First-principles data

Within DFT (r2SCAN), As on Si's site near the interface of SiO2 on Si0.75Ge0.25(001) strained to Si (3.5 Å into the Si0.75Ge0.25 from interface 1) (remark: one site in one model; shallow levels aren't counted) is found to have a thermodynamically stable charge state for all Fermi levels in the Si0.75Ge0.25 gap of 1 e.